r2SCAN molecular dynamics run on BN (boron nitride), B recoil, hexagonal BN structure, bonded to 3 N, 192-atom cell at 0 K, at r2SCAN+rVV10's lattice, kicked about 3° off [11-20], 33° from pointing at a bonded neighbour, on a line that passes 0.1 Å from the B atom 2.5 Å ahead finished: max. KE of any other atom (E_PKA = 88.7 eV) = 36.3 eV
r2SCAN molecular dynamics run on ordered In0.5Ga0.5As, As recoil, zinc blende with CuAu ordering, recoil atom bonded to 2 Ga and 2 In, 144-atom cell, T = 0 K, recoil along [0.53 -1 -0.79], 57° away from the closest nearest-neighbour bond direction, passing 1.5 Å from the In atom 4.7 Å ahead finished: max. KE of any other atom (E_PKA = 6.91 eV) = 0.4 eV, max. KE of any other atom (E_PKA = 8.29 eV) = 0.7 eV, max. KE of any other atom (E_PKA = 9.95 eV) = 0.9 eV, max. KE of any other atom (E_PKA = 10.9 eV) = 0.9 eV, max. KE of any other atom (E_PKA = 11.9 eV) = 0.4 eV